When HfSiC2 (P3m1) (at p = 2 GPa) is calculated with DFT-PBEsol, the theoretical lowest direct bandgap is 1.306 eV.

We ran PBE+D4 on Ba2ZnN2 (barium zinc nitride) (I4/mmm) and found that its theoretical lowest direct bandgap is 0.519 eV.

In the lab, unstrained SrS (NaCl structure, Fm-3m) shows a smallest direct gap of 4.83 eV (2 K, at X). We ran PBE0@PBE on rock salt SrS (Fm-3m) ((001) plane strained biaxially by +3.6%) and found that its theoretical lowest direct bandgap is 4.781 eV.

When YGaN2 (yttrium gallium nitride) (P-4m2) is calculated with GW (G0W0@LDA), the theoretical lowest direct bandgap is 2.616 eV.

When B6P (R-3m) (under biaxial strain of +2.4% in the (0001) plane, other dimensions fixed) is calculated with HSE06@PBE, the theoretical lowest direct bandgap is 3.396 eV.

We ran HSEsol on MgAgAs-type ScAuSn (at p = 0.5 GPa) and found that its theoretical lowest direct bandgap is 1.817 eV.

We ran DFT-PBEsol on layered LiCoO2 (R-3m) (remark: doubtful) and found that its theoretical lowest direct bandgap is 1.133 eV.

As measured, SiC (cubic, F-43m) has a smallest direct gap of 6.0 eV (300 K). When 2H-SiC (P63mc) is calculated with GW (G0W0@PBEsol), the theoretical lowest direct bandgap is 4.993 eV.

We ran DFT-PBEsol on NaInSe2 (sodium indium selenide) (R-3m) ((0001) plane strained biaxially by -2.4%) and found that its theoretical lowest direct bandgap is 1.230 eV.

When K2Se (potassium selenide) (Fm-3m) (in the unit cell of K2Te) is calculated with HSE06@PBE, the theoretical lowest direct bandgap is 2.642 eV.

In experiments on PbS (Fm-3m), the smallest direct gap is 0.41 eV (rocksalt, 300 K, direct). We ran DFT-PBEsol on galena (PbS) (Fm-3m) and found that its theoretical lowest direct bandgap is 0.198 eV.

We ran B3PW91 on BaAgAs (barium silver arsenide) (P6_3/mmc) and found that its theoretical lowest direct bandgap is 0.941 eV.

We ran HSE06@PBE on Al3AsSb2 (P3m1) (+1.5% axial strain in the [0001] direction) and found that its theoretical lowest direct bandgap is 1.024 eV.

We ran GW (G0W0@PBE) on KSnP (P63mc) and found that its theoretical lowest direct bandgap is 1.673 eV.

Experiment gives InP (F-43m) a band gap of 1.3 eV (p-type). We ran GW (G0W0@PBE) on InP (indium phosphide) and found that its theoretical lowest direct bandgap is 1.172 eV.

Experiment gives AlSb (F-43m) a smallest direct gap of 2.2 eV (Gamma-point gap). When AlSb (aluminum antimonide) is calculated with PBE0, the theoretical lowest direct bandgap is 3.056 eV.